Simulation summary

Ti₂Ni₂GeSi in P2₁/m, (010) facet, film 5.5 angstroms in thickness by r2SCAN meta-GGA => DOS near E_F (about ±0.2 eV) 1.021 states/eV per atom
GeO2 in Pa-3 by HSE06@PBE => calculated direct band gap 2.147 eV [experiment: GeO2 (rutile, P42/mnm): band gap 4.68 eV]
Hf₂SSe₂Te in P3m1, neutral hafnium self-interstitial (Hfᵢ), +1.2% biaxial strain in the (0001) plane of the ordered structure, 24-atom supercell by PBE+D3(BJ) => DOS near E_F (about ±0.4 eV) 0.319 states/eV per atom
Hf₅CP₄ in I4/m by DFT (PBEsol) (remark: doubtful: it includes the strain energy of another functional's geometry) => formation energy from the elements -1.2 eV atom⁻¹